First-principles data

With r2SCAN+rVV10, we obtain for FrMg$_{4}$P$_{3}$ (space group P4/mmm) a mean Bader basin volume (Fr) of 42.7 Å³, a mean Bader basin volume (Mg) of 6.6 Å³ and a mean Bader basin volume (P) of 44.1 Å³.
With DFT (r2SCAN), we obtain for Ca2YScS4 (space group P2/m) a reflectance (450 nm) of 6 %, a reflectance (550 nm) of 12 %, a reflectance (633 nm) of 37 % and a reflectance (650 nm) of 42 %.
Calculations on Ni$_{5}$Ga$_{2}$Sn (space group I4/mmm) with DFT (r2SCAN) yield a nearest neighbours (Ni–Ga) of 2.44 Å, a nearest neighbours (Ni–Ni) of 2.63 Å and a nearest neighbours (Ni–Sn) of 2.63 Å.
Calculations on Tl$_{3}$Pr$_{2}$NdTe$_{6}$ (space group C2/m) with r2SCAN+rVV10 (remark: 4f levels left out) yield an energy above hull of 0.0 meV/atom, a density of 6.90 g/cm³ and a formation energy with spin-orbit coupling of -1.216 eV/atom.
With DFT (r2SCAN), we obtain for Ag$_{4}$O$_{3}$ (space group C2/c) a magnetic moment of 0.00 μB per atom.
With DFT (r2SCAN), we obtain for BaCoAs$_{2}$ (space group Fmm2) a mean Bader basin volume (Ba) of 26.8 Å³, a mean Bader basin volume (Co) of 13.4 Å³ and a mean Bader basin volume (As) of 26.5 Å³.
Calculations on Zr$_{4}$FeN$_{2}$ (space group Cmcm) with DFT (r2SCAN) yield a volume of 15.1 Å³ per atom.
Calculations on BaSr$_{2}$CaCu (space group P4/mmm) with DFT (r2SCAN) yield an interband ε2 (3 eV) of 4.4 and an interband ε2 (5 eV) of 1.9.